First-principles data

r2SCAN meta-GGA gives ZrScSe₂ (space group Imm2) a quadrupole coupling size (Zr) of 13.2 MHz and a highest NQR line (Zr) of 3.94 MHz.

r²SCAN+rVV10 gives BiPd₂Cs (space group Pmmn) an absorption of a small sphere in water (400 to 700 nm) of 24 μm²/μm³ and an absorption of a small sphere in water (700 to 1350 nm) of 8.9 μm²/μm³.

r2SCAN meta-GGA predicts that PdCo₂P (space group Cmcm) has an interband ε2 (0.5 eV) of 42, an interband ε2 (0.75 eV) of 39, an interband ε2 (1 eV) of 35, an interband ε2 (1.25 eV) of 31, an interband ε2 (1.5 eV) of 28 and an interband ε2 (2 eV) of 21.

r2SCAN meta-GGA gives Ga₂Cu₂CaSr (space group P-3m1) a nearest neighbours (Cu–Ga) of 2.50 Å, a nearest neighbours (Ca–Cu) of 3.09 Å and a nearest neighbours (Sr–Ga) of 3.35 Å.